InScO3 [C2/m] by DFT-PBE → ΔHf -2.49 eV atom⁻¹
3R-molybdenum diselenide, atomically thin sheet, 2 layers thick by DFT (LDA) → computed minimum direct band gap 1.543 eV; vs experimental value: bulk MoSe2 (2H, P63/mmc): smallest direct gap 1.69 eV (single crystal, 77 K, A exciton series limit, E perpendicular to c, exciton absorption series)
2H graphite (carbon), O_i^0 defect, 48-atom supercell, referenced to the pure elements by SevenNet-l3i5 (machine-learned potential) (remark: doubtful: it includes the strain energy of another functional's geometry) → energy of formation 1.63 eV
6R-lead diiodide, atomically thin sheet, 4 layers thick by r2SCAN+D3(BJ) → ionisation energy 6.38 eV
TaMoS2Se2 [Pm] by DFT-PBEsol (remark: doubtful: it includes the strain energy of another functional's geometry) → ΔHf -0.92 eV atom⁻¹
CdPbSSe [I-4m2] by DFT-PBEsol (remark: doubtful: the cell and its end members may not have kept one structure) → ΔE_mix vs. P4/mmm Pb2SSe and P4/mmm Cd2SSe 25.54 meV per atom
TaW(010) [Cmmm], 6.9-Å-thick slab by DFT-PBE → average DOS within approximately ±0.2 eV of the Fermi level 0.936 states/eV per atom
theta-aluminium oxide(100), 22.9-Å-thick slab by HSE06@PBE → CBM depth below vacuum 1.99 eV; vs experimental value: Al2O3 (phase not stated): electron affinity 1.35 eV
ordered In0.5Ga0.5P0.5Sb0.5(11-20) [R3m], 6.4-Å-thick slab by DFT-PBE → CBM depth below vacuum 4.65 eV
tetragonal molybdenum dioxide, In_Mo defect, site fraction 1/8 by DFT-PBE → cell length a 4.709 Å, c 3.193 Å, average distance from the impurity site to the 6 nearest atoms 2.185 Å, lattice volume change on a per-atom basis 1.470 %
Sb2SSeTe [R3m], Br_S defect, doped at 1 in 7, biaxially strained by -1.5% in the (0001) plane by r2SCAN+D3(BJ) → computed largest eigenvalue gap in the neighborhood of the Fermi level 0.404 eV, computed energy gap between occupied and unoccupied states 0.000 eV
Cu [Fm-3m], (001) surface, 8.9 Å film by DFT-PBEsol → average DOS within approximately ±0.2 eV of the Fermi level 0.325 states/eV per atom
tin monophosphide (SnP) [P-3m1], (11-20) face, 8.3-Å-thick slab by BLYP (remark: doubtful: it includes the strain energy of another functional's geometry) → surface energy 0.27 J/m²
chromium difluoride (CrF2) [P2_1/c], (001) face, 4.7-Å-thick slab by DFT-PBEsol → net magnetization 1.33 μB/atom
ordered TiSi0.5Ge0.5(110) [P2/m], 4.5-Å-thick slab by DFT-PBE → average DOS within approximately ±0.2 eV of the Fermi level 0.738 states/eV per atom
ordered Al0.25In0.75N [P3m1] by PBE+D3(BJ) → cell volume per atom 14.6 Å³/atom
MoSSe [P63mc], sheet, 2 layers by LDA (VWN) → computed minimum direct band gap 1.086 eV
ordered ZnS0.8Se0.2 [R3m], In_Zn defect (site 4 of 5), site fraction 1/20 by optB88-vdW (remark: doubtful: the moment doesn't fit the electron count, so bands are partly filled on this k-mesh) → total spin moment ms of the cell 0.744 μB, max. atomic spin moment ms 0.215 μB
ordered Sn0.125Si0.375Ge0.5 [P-43m], v_Sn^0 defect, 32-atom supercell, referenced to the pure elements by optB88-vdW (remark: doubtful: it includes the strain energy of another functional's geometry) → energy of formation 1.79 eV
PdNi3Si4(010) [P2_1/m], 3.4-Å-thick slab by DFT (r2SCAN) → E_vac − EF 4.58 eV
cesium hexaiodostannate(IV) (Cs2SnI6) [Fm-3m], (111) face, 20.9-Å-thick slab by PBE+D3 (remark: doubtful: it includes the strain energy of another functional's geometry) → surface energy 0.14 J/m²
Cu4OS(110) [P-43m], 9.6-Å-thick slab by SevenNet-0 (machine-learned potential) → surface energy 0.32 J/m²
niobium disulphide (NbS2) [P6_3/mmc], H_i^0 defect, 24-atom simulation cell, Nb-rich chemical potentials by PET-OMat-S (machine-learned potential) (remark: doubtful: it includes the strain energy of another functional's geometry) → energy of formation -0.27 eV
ordered W0.5Mo0.5S2 [P-3m1], molybdenum-site vanadium, site fraction 1/8 by PET-OMat-S+D3(BJ) (machine-learned potential) → substitutional energy -0.06 eV
Al3AsSb2 [Imm2] by DFT (LDA) → electron band mass 0.35 m_e
HfZrO4 [P-4m2], neutral Hf vacancy, under +2.4% of biaxial strain in the (001) plane, 48-atom cell by DFT (LDA) → average outward displacement of the defect's nearest neighbors 0.104 Å, maximum host-atom displacement 0.253 Å
ordered Sn0.25Ge0.625Si0.125 [R3m] by DFT-PBEsol → average DOS within approximately ±0.4 eV of the Fermi level 0.090 states/eV per atom
wurtzite AlN [P63mc], (10-10) surface, 16.2 Å film by PET-OMat-S (machine-learned potential) → surface energy 2.17 J/m²
Mg2PBr(11-20) [R3m], 16.9-Å-thick slab by PBE+D3(BJ) → ionisation energy 5.04 eV
ordered MgSn0.5Si0.5N2 [I-4], Al_Sn defect, site fraction 1/4 by DFT-PBEsol → total spin moment ms of the cell 0.923 μB, max. atomic spin moment ms 0.057 μB
ordered AlIn0.5Ga0.5O3 [R3] by MACE-MPA-0+D3(BJ) (machine-learned potential) → elastic stiffness coefficient c44 97.16 GPa, Γ-point frequency of the computational cell's topmost phonon branch 692.9 1/cm, ΔE_mix vs. R3 In3GaO6 and R3 Al3GaO6 33.81 meV per atom, ν (Hill average) 0.279, longitudinal sound velocity vl (polycrystalline) 7.743 km/s, polycrystalline transverse sound velocity 4.285 km/s
ordered Sn0.5Ge0.5(10-10) [P6_3mc], d_slab = 7.4 Å, hydrogen termination by DFT (r2SCAN) → computed electronic band gap 1.07 eV